Simulation summary

Q: What does r²SCAN give for BaPtCd3 (I4mm) (on the lattice of BaPtIn3)?
A: The avg. NN distance rNN is 2.917 angstrom and the Cd-site bond distance averaged over the first neighbor shell is 2.857 angstrom.

Task: estimate the r2SCAN+D3(BJ) result for Ta2CN (P3m1, no. 156).
Answer: ρλ perpendicular to the c-axis 13.64 10⁻¹⁶ Ω m² and out-of-plane (c-axis) ρλ product 8.812 10⁻¹⁶ Ω m²

Task: estimate the MACE-MPA-0+D3(BJ) (machine-learned potential) result for ordered BaAgBiSe0.5S2.5 (Pm, no. 6).
Answer: formation energy -0.98 eV/atom

Q: What does GGA-PBEsol give for LuTiSi (P4/nmm) (on the lattice of LuTiGe)?
A: The mean density of states in a window of roughly ±0.2 eV centred on EF is 0.899 states/eV per atom, the ħω_p (directional average) is 2.672 eV, the intraband plasma frequency ωp (E ∥ ab) is 3.006 eV, the unscreened plasma frequency along c is 1.828 eV, the ρ × λ (directional average) is 18.92 10⁻¹⁶ Ω m² and the ρλ perpendicular to the c-axis is 15.05 10⁻¹⁶ Ω m².